Task: estimate the r2SCAN result for the (100) surface of monoclinic WMoSi4 (space group C2/m, No. 12) (8.1 Å thin film) (remark: doubtful: it includes the strain energy of another functional's geometry).
Answer: surface energy σ 2.47 J/m²